Calculated properties

Compound; Theory; Remark; Rate constant k_hop(25 °C) per path, easiest direction [s⁻¹]; Rate constant k_hop(100 °C) per path, easiest direction [s⁻¹]; Rate constant k_hop(250 °C) per path, easiest direction [s⁻¹]
one adsorbed Mn atom on a (110)-oriented Cu substrate compressed by 1.5% along both in-plane directions; transition-state theory on r²SCAN+rVV10; not checked against measurements; 5.9e+09; 1.9e+10; 7.2e+10